At the RPBE ΔSCF on r2SCAN+rVV10 geometries level, a surface Co atom (bonded to H and 9 Co; level with the adsorbate-free surface's top heavy atom; one of 2 alike) beside the adsorbed product of the step BH3 → BH2* + H* on clean Co(0001) (θ = 1.19 nm⁻²) (remark: its lab check passed, but had no case like this; its calibration, in a metal, may not carry over; the product may have lower forms; about the mean of a spin-split line) shows a binding energy of the Co 2p3/2 photoemission line (zero at the Fermi level, calibrated using one measured line) of 778.16 eV.